First-principles data

| Formula | Symmetry | Case | Method | Remark | Result |
|---|---|---|---|---|---|
| hexagonal NaCu4Rh8O16 | P-6m2 | - | r2SCAN | - | bulk modulus 67 GPa |
| monoclinic Li3Sb(OH)6F2 | C2/m | - | r2SCAN+rVV10 | - | theoretical band gap 4.64 eV |
| orthorhombic RbBa2Sr2Ca2H5S4 | Ccce | - | HSE06 | - | theoretical band gap 3.25 eV |
| tetragonal ZnGa2Se2S2 | P-42m | - | r2SCAN+rVV10 | - | bulk modulus 53 GPa |
| monoclinic Fe4Pd5B | Cm | - | r2SCAN | - | volume 13.3 Å³/atom |
| tetragonal K2MgZnAs2(100) slab | P-4m2 | - | r2SCAN+rVV10 | about 0.3 eV more on a face of like energy | semilocal ionisation energy 3.12 eV; semilocal electron affinity 1.98 eV |
| ThAl4C4 | I4/m | - | r2SCANh | - | volume 12.5 Å³/atom |
| trigonal dihafnium nitride(01-12) slab | P-3m1 | - | r2SCAN | - | work function 3.05 eV |
| orthorhombic Ba17Ti14O44(O2) | Immm | - | r2SCAN+U+rVV10 | - | net moment 0.00 μB/atom |
| trigonal K2MgNiSi2O7 | P312 | neutral point defect V_O | r2SCAN+U | - | change of the net moment by a vacancy 0.00 μB |
| Hf3Cu4Sn4 | Cm | - | r2SCAN | - | energy of formation -0.22 eV/atom |
| double perovskite La2ZnRhO6 | - | - | r2SCAN | the magnetic order is undecided | largest atomic moment 0.52 μB; magnetisation 0.09 T; lead of parallel spins over the best other order 1 meV per magnetic atom |
| monoclinic Ni3Cr4O9(100) slab | C2/c | - | r2SCAN | - | surface energy 1.70 J/m2 |
| tetragonal RaHfN2 | P4/nmm | - | r2SCAN | - | net moment 0.00 μB/atom |
| hexagonal Mg3Ti2C(0001) slab | P6_3/mmc | - | r2SCAN | - | surface energy 0.88 J/m2 |
| trigonal BiGeTaO6 | P312 | - | a fit to the RPA's screening (on r2SCAN's bands) | - | inverse range of the screening 1.38 Å⁻¹ |
| orthorhombic PbZr2O6 | Pbca | - | r2SCAN | - | net moment 0.00 μB/atom |
| Y2Sn2Se5 | P-3m1 | - | G0W0 with spin-orbit coupling | - | theoretical band gap 1.07 eV |
| GdAg18Rh5F36 | C2/m | - | r2SCAN | - | energy of formation -1.61 eV/atom |
| cubic Sc3ZnN | Pm-3m | - | r2SCAN | - | bulk modulus 114 GPa |
| SrLuMgGa2Se6F | P312 | (11-24) surface | r2SCAN+rVV10 | - | surface energy 0.59 J/m2 |
| trigonal PdCuSb2(10-12) slab | P-3m1 | - | r2SCAN | - | surface energy 0.72 J/m2 |
| SnGeSe2 | Pm | - | vdW-DF3-opt2 | - | volume 25.0 Å³/atom |
| monoclinic BiVO5 | C2/c | - | r2SCAN+U | - | volume 15.7 Å³/atom |